Calculated properties

Within ωB97M-V//r2SCAN+rVV10, AlMe2(OiPr) adsorbed on bare rutile TiO2(110) (coverage 0.87 per nm², reacted: split into AlC4H10O (on O and Ti) and CH3 (on Ti), 1 Al-C bond opened) (remark: not checked against measurements; depends on the slab's thickness; counts from the monomer, though the vapour can be largely dimers; other products may be lower) is found to have a ΔE<sub>ads</sub>, reactive, from the gas phase (exothermic < 0) of -3.31 eV.
A Sc atom occupying a Si lattice site (Sc<sub>Si</sub>) in α-quartz silicon dioxide (charge 0, spin 1/2, about C1 symmetry, nucleus: Si with 4 O at 1.59 to 1.67 Å, 1.67 Å from the atom with the most spin) was studied in hybrid DFT (HSE06) (remark: HSE06, which gave the structure, may spread the hole too far; the isotropic part lacks core polarization), where its weakest principal silicon-29 hyperfine coupling equals 31.8 MHz, its ²⁹Si hyperfine parameter A<sub>2</sub> (principal values ordered by magnitude) equals 34.1 MHz and its ²⁹Si HF tensor principal value A<sub>ii</sub> (largest in magnitude) equals 35.2 MHz.
Within ωB97M-V//r2SCAN+rVV10, Si(OEt)4 adsorbed on bare Ge(100), with buckled dimers (p(2×2)) (molecular adsorbate, areal density 0.78 nm⁻²) (remark: the same calculation in r2SCAN+rVV10 missed its lab check) is found to have an adsorption energy (negative if bound) of -1.56 eV.
Within binary-encounter-Bethe (BEB) theory on Hartree-Fock orbitals with an ωB97M-V threshold, gaseous LiMe (name: methyllithium) (remark: not checked against measurements) is found to have a Maxwellian electron-impact ionization rate coefficient at T<sub>e</sub> = 2 eV of 7.4e-16 m³/s, a Maxwellian electron-impact ionization rate coefficient at T<sub>e</sub> = 3 eV of 3.8e-15 m³/s, a Maxwellian electron-impact ionization rate coefficient at T<sub>e</sub> = 5 eV of 1.7e-14 m³/s and a Maxwellian electron-impact ionization rate coefficient at T<sub>e</sub> = 10 eV of 6.2e-14 m³/s.
substitutional N at the O site in amorphous Ga<sub>2</sub>O<sub>3</sub> was studied in DD-PBE0 (remark: a learned potential made the glass; not checked against measurements, and a related check on crystals missed), where its standard deviation over sites of the reaction energy for filling the O vacancy from ½N<sub>2</sub> (charge 0 when empty, -1 when filled, Fermi level at the CBM) equals 0.47 eV and its standard deviation over sites of the reaction energy for filling the O vacancy from ½N<sub>2</sub> (charge +2 when empty, -1 when filled, Fermi level at the CBM) equals 0.79 eV.
Within transition-state theory on r2SCAN+rVV10, the reaction Ru(C6H6)(chd) → Ru(chd)* + C6H6* (Ru(C6H6)(chd) = (benzene)(1,3-cyclohexadiene)ruthenium) at a full inhibitor layer of acetylacetone (enol) (bound by Hacac → C5H7O2* + ½ H2; 3.4 per nm²), less one molecule per cell, on bare TiN(100) slab (in-plane cell area 1.78 nm², pressure of the gas 10 Pa) (remark: not checked against measurements; from a constrained structure, not a true saddle; with estimated vibrations) is found to have a log10(k<sub>rev</sub>/s⁻¹) at 250 °C of 6.5.
the gas-phase reaction TiCpH(OMe)2 → TiCp(OMe) + MeOH was studied in transition-state theory on PBE0-D3(BJ) (remark: not checked against measurements; the saddle lies below the separated products; the products need a change of spin), where its log10 of the HPL rate constant k∞ in s⁻¹ at 200 °C equals -9.9, its log10 of the HPL rate constant k∞ in s⁻¹ at 300 °C equals -5.7 and its log10 of the HPL rate constant k∞ in s⁻¹ at 400 °C equals -2.7.
NH<sub>3</sub> on an initially clean (100) surface of TaC (molecular adsorbate, areal density 0.78 nm⁻²) was studied in vdW-DF2 (remark: the same calculation in r2SCAN+rVV10 missed its lab check), where its adsorption energy (negative if bound) equals -0.97 eV.
Within LAK on r2SCAN geometries, an In atom (bonded to 4 O; 3.86 Å from the defect) at an O vacancy (charge 0; the missing O was bonded to 3 In; nearest metals In at 1.8 Å, In at 1.9 Å, In at 2.3 Å, Ga at 3.2 Å and Zn at 3.6 Å) in amorphous InGaZnO4 of low density (4.75 g/cm³) (remark: such values missed their lab check, which had only other elements; a learned potential made the glass) is found to have a ¹¹⁵In NMR quadrupolar coupling parameter C_Q of -113 MHz.
the gas-phase dissociative ionization e⁻ + PdCp(NH2) → Pd(NH2) + Cp⁺ + 2 e⁻ was studied in r2SCAN-D4//ωB97X-D3(BJ) (remark: not checked against measurements), where its thermochemical threshold E<sub>th</sub>(0 K) equals 10.63 eV.
Within rev-vdW-DF2, Al(N(CH<sub>3</sub>)<sub>2</sub>)3F on the Al termination of RuAl(100) (remark: this method missed its lab check) is found to have a formation energy with Al(s), CH<sub>4</sub>(g), NH<sub>3</sub>(g), HF(g) and H<sub>2</sub>(g) as reference species of -0.26 eV.
interstitial O atom in the vicinity of the a-HfO<sub>2</sub>/a-In<sub>3</sub>GaZn<sub>2</sub>O<sub>8</sub> interface (0.9 Å into the amorphous HfO2 from interface 1, bonded to 2 Hf + 1 O at charge +1, bonded to 1 Hf + 1 In + 1 Zn at charge -2) was studied in HISS (remark: one site in one model; the same calculation in HSE06 missed its lab check), where its (+1/0) charge transition level above the a-In<sub>3</sub>GaZn<sub>2</sub>O<sub>8</sub> VBM equals 1.57 eV and its (0/-2) charge transition level above the a-In<sub>3</sub>GaZn<sub>2</sub>O<sub>8</sub> VBM equals 2.11 eV.
Within ωB97M-V/C-PCM//B3LYP-D4, the aqueous cleavage of the Si-N bond of Si(NH2)-NH at a corner of the cage Si4(NH)6, whose other corners bear H (a cluster model of silicon nitride) by water (neat H₂O, 3 added explicit H₂O, direct route other than the lowest-lying one located, no intermediate adduct) (remark: this method missed its lab check; ωB97M-V's Si-N barriers are far below those from measured etch rates) is found to have an overall free-energy barrier ΔG‡ (25 °C, largest climb from the reactants or any earlier minimum) of 93.1 kJ mol⁻¹.
Within DFT (r2SCAN), a Hf atom occupying a Ge lattice site (Hf<sub>Ge</sub>) in rutile germania is found to have a r<sub>min</sub>(Hf–O), charge state q = 0 of 2.02 Å and a Hf dopant offset from the lattice site at q = 0 of 0.01 Å.
Within LAK on r2SCAN geometries, a Zn atom (bonded to 4 O; 3.54 Å from the defect) at interstitial H (charge -1; as H on metal; nearest metals Zn at 1.7 Å, Zn at 1.8 Å, Zn at 1.9 Å, Ga at 3.1 Å and Ga at 3.5 Å) in amorphous Ga-Zn oxide (Ga:Zn = 2:1) (remark: such values missed their lab check; a learned potential made the glass; usually not the lowest form at this charge; includes a lasting rearrangement of the glass) is found to have a QCC C_Q for Zn-67 of 9.3 MHz.
Within r2SCAN+rVV10, a surface Ni atom (bonded to 6 Al and 4 Ni, and to Al of the adsorbate; 0.2 Å below the adsorbate-free surface's top heavy atom; one of 2 alike) beside intact adsorbed AlEt3 on bare NiAl(110) (coverage 1.08 per nm²) is found to have a smallest bonded Ni–Al distance of 2.37 Å, a maximum Ni–Al bond length of 2.54 Å, a minimum bond distance r<sub>min</sub>(Ni–Ni) of 2.71 Å, a length of the longest nickel–nickel bond of 2.94 Å and a d(Ni–Al_ads) of 2.69 Å.
the gas-phase EI fragmentation AuCl(PF<sub>3</sub>) + e⁻ → [Au(PF<sub>3</sub>)]⁺ + Cl + 2e⁻ was studied in B2GP-PLYP-D3(BJ)//ωB97X-D3(BJ) (remark: not checked against measurements), where its thermochemical threshold E<sub>th</sub>(0 K) equals 11.75 eV.
Within transition-state theory on r2SCAN+rVV10, an adsorbed Cu monomer on the half-monolayer (2×1) phase of O on Mo(110) (O in threefold hollow sites) (remark: this method missed its lab check on barriers) is found to have a single-path hopping rate in the second most favorable direction at 25 °C of 4.8e-10 s⁻¹, a single-path hopping rate in the second most favorable direction at 100 °C of 9.7e-06 s⁻¹, a single-path hopping rate in the second most favorable direction at 250 °C of 0.79 s⁻¹ and a single-path hopping rate in the second most favorable direction at 400 °C of 410 s⁻¹.
An O atom (bonded to 1 In and 2 Ga; 3.63 Å from the defect) (the higher in shift of 2 such) at an O vacancy holding two H (charge 0; as two H on metals; the missing O was bonded to 1 Ga and 3 Zn; nearest metals Zn at 1.7 Å, Zn at 1.9 Å, Zn at 1.9 Å, Ga at 2.4 Å and In at 3.5 Å) in amorphous In-Ga-Zn oxide (In:Ga:Zn = 1:2:1) was studied in DFT (r2SCAN) (remark: not checked against measurements; a learned potential made the glass; includes a lasting rearrangement of the glass; with the core hole its sign may differ), where its O 1s binding energy shift without final-state effects, relative to the O average in the defect-free film equals 0.15 eV and its initial-state contribution to the O 1s binding energy shift, referenced to the same atom with no defect present equals 0.04 eV.
Within hybrid DFT (HSE06), free-standing 2H-MoSe<sub>2</sub> ML with Re at one Mo site and an H atom adsorbed beside it (remark: the defect holds the carrier little better than the perfect sheet does; the carrier is lower when delocalised; the same atoms are lower as another defect; such values missed their lab check) is found to have a (0/−) CTL above the VBM of 2.29 eV, a (0/−) CTL below the CBM of -0.31 eV and a (0/-1) charge transition level relative to the vacuum level of -3.43 eV.
aluminum- and molybdenum-doped TiO<sub>2</sub> anatase (2 Al and 1 Mo in place of titanium in 8 formula units) (energetically most favorable arrangement found, no external stress, Cm space group, axes of the anatase parent cell with a ≤ b) was studied in PBEsol on r2SCAN+rVV10 geometries (remark: not checked against measurements), where its mean Z*<sub>aa</sub>(Ti) equals 6.16 e, its average Born dynamical charge of Ti along b equals 6.08 e, its average Born effective charge of Ti along the c axis equals 5.32 e, its mean Z*<sub>aa</sub>(Al) equals 3.97 e, its average Born dynamical charge of Al along b equals 4.08 e and its average Born effective charge of Al along the c axis equals 3.53 e.
Within LAK on r2SCAN geometries, an O atom (bonded to 2 Ga and 1 Zn; 2.53 Å from the defect) at an O vacancy (charge +2; the missing O was bonded to 1 Ga and 3 Zn; nearest metals Zn at 2.3 Å, Zn at 2.4 Å, Ga at 2.7 Å, Zn at 2.7 Å and Zn at 3.2 Å) in amorphous Ga-Zn oxide (Ga:Zn = 1:5) (remark: such values missed their lab check; a learned potential made the glass) is found to have a ¹⁷O quadrupolar coupling constant C_Q of 3.84 MHz.
the isolated neutral Al–Tc diatomic system (lowest-energy electronic solution found, head-on encounter, energy as E<sub>CM</sub>) was studied in scalar-relativistic Hartree-Fock (remark: not checked against measurements), where its distance of closest approach r<sub>0</sub> at E = 1 eV equals 2.075 Å, its distance of closest approach r<sub>0</sub> at E = 3 eV equals 1.851 Å, its distance of closest approach r<sub>0</sub> at E = 10 eV equals 1.561 Å, its distance of closest approach r<sub>0</sub> at E = 30 eV equals 1.295 Å, its distance of closest approach r<sub>0</sub> at E = 100 eV equals 1.008 Å and its distance of closest approach r<sub>0</sub> at E = 300 eV equals 0.750 Å.
cyclo[CH(SiH)CHCHCHCH]* ⟶ (Cp)* + SiH* on TaSi<sub>2</sub>(10-12) with Si termination was studied in harmonic transition-state theory on RPBE//rev-vdW-DF2, where its log10 of the forward rate constant in s⁻¹ at 200 °C equals 8.4, its log10 of the forward rate constant in s⁻¹ at 300 °C equals 9.5, its log10 of the forward rate constant in s⁻¹ at 400 °C equals 10.3 and its lg(k<sub>rev</sub>/s⁻¹) at 300 °C, site-normalised, unit coverages equals 8.1.